Simulation summary

[DFT-r2SCAN] orthorhombic Ti₃IrO (space group Cmcm), (110) face, 5.7 Å film (remark: doubtful: the cells may differ in a second way, such as a distortion that only some of them made, so their differences needn't come from the stated change): vacuum work function = 2.95 eV
[PET-MAD-S 1.6 (machine-learned potential)] orthorhombic Pt₅In₂ (space group Cccm) (remark: without LO-TO splitting): highest phonon wavenumber at q = 0 (without LO–TO splitting) = 188 cm⁻¹
[DFT-r2SCAN] hexagonal Hf₃Co₂Au₃ (space group P6̄2m), (101̄0) face, 6.0 Å film: surface energy σ = 2.38 J/m2
[DFT-HSE06] tetragonal YRh₂Zn₄ (space group P4₂/mnm), (001) face, 10.3 Å film: vacuum work function = 4.05 eV